orthorhombic ScIrS$_3$ (#62) by r²SCAN => atomic volume 17 Å^3/atom
monoclinic WO$_3$ (#14) by r2SCAN+U => electronic dielectric constant 5.27, frequency of the lowest-lying optic mode at the zone centre 57 1/cm, highest Γ-point phonon frequency including LO–TO splitting 1072 1/cm, lowest polar phonon frequency 133 1/cm, static birefringence 4.96 [measured: WO3 (phase not stated): electronic permittivity 5 (298 K, evaporated film)]
tetragonal Mg$_4$RhPd (#123) by r²SCAN => ρ(300 K) for 8 nm × 8 nm wire (r2SCAN, SOC-corrected where applicable) 21.3 μΩ cm, electron mean free time in the Drude model at room temperature 21.5 fs, phonon-limited resistivity at 77 K from the Ziman formula (r2SCAN, including any spin-orbit correction) 1.17 μΩ cm, Drude plasma frequency calculated with r2SCAN 5.70 eV, temperature coefficient of the phonon-limited resistivity at room temperature (r2SCAN, with any spin-orbit correction) 0.365 % per K, resistivity anisotropy ρ$_{max}$/ρ$_{min}$ (r2SCAN, with any spin-orbit correction) 1.29
orthorhombic KTlBaZn$_2$Si$_2$Te$_8$ (#16) by HSE06 => formation energy from the elements -0.7 eV/atom
orthorhombic PtSbAs (#29) by HSE06 => magnetic moment 0.0 Bohr magnetons per atom
monoclinic GaAlO3 (C2/m) by HSE06 (remark: without LO-TO splitting) => maximum zone-center phonon frequency (no LO-TO splitting) 806 1/cm
orthorhombic In(TeO$_3$)F (#62) by DD-r2SCANH with spin-orbit coupling => calculated electronic band gap 5.8 eV
hexagonal Sc$_2$BSe (#194) by PBEsol => shear modulus of elasticity 57 GPa, modulus of elasticity 144 GPa
Pt2Cu3 (I4/mmm) by r²SCAN => shear modulus of elasticity 59.1 GPa, modulus of elasticity 162 GPa
triclinic PaTa$_2$B$_3$O$_{12}$ (31$\bar{1}$) (#2) by r²SCAN => surface energy σ 0.7 J m-2
triclinic Cs$_2$Tl$_8$Al$_{10}$HfGe$_9$O$_{40}$ (#1) by HSE06 => formation energy from the elements -2.2 eV/atom
columbite-type MgV2O6 (Pbcn) by r2SCAN+U => formation energy from the elements -2.5 eV/atom [measured: MgV2O6 (C2/m): formation enthalpy -526.19 kcal/mol (298 K)]
MgBeSe2 (Pna21) by HSE06 => calculated minimum direct energy gap 4.16 eV
tetragonal MgMnPt (#129) by r²SCAN => D$_{calc}$ 9.46 g/cm³, ΔE vs. competing phases 83 meV atom⁻¹, energy of cohesion 4.13 eV/atom, N(E$_F$) 0.34 per eV per atom
CsW(O2)F5 (C2), (11-1) surface by r2SCAN+rVV10 => surface energy σ 0.2 J m-2
cubic RuSi (#216) by r2SCAN+rVV10 => atomic volume 18 Å^3/atom